## cubic rhodium silicide (110) on top of tetragonal zinc fluoride (110), fit 2
r2SCAN+rVV10 results
remark: this method failed a lab check: work of separation
separation work: 0.745 J m-2